Computed values

Crystal  Functional  Remark  Bond dissociation energy at 0 K [eV]
the gas-phase dissociation La(NCO)3 → La(NCO)2 + NCO  PBE0-D3(BJ)//ωB97X-D3(BJ)  not checked against measurements  5.14
gas-phase dissociation TeH(NHtBu) → Te(NHtBu) + H  CCSD(T)//ωB97X-D3(BJ)  not checked against measurements  2.56